Simulation summary

gallium arsenide, substitutional Si impurity at the As site paired with a vacancy on the Ga sublattice, charge -1, spin 1/2, about Cs symmetry, nucleus: As with 4 Ga at 2.45 to 2.47 Å, 4.0 Å from the atom with the most spin | r2SCAN on HSE06 geometries (remark: this charge is never the stable one; the isotropic part lacks core polarization; in a test radical the isotropic part was over 25% off the all-electron value) | isotropic ⁷⁵As hyperfine coupling a 39.2 MHz | axial ⁷⁵As hyperfine coupling b (A∥ = a + 2b) 15.6 MHz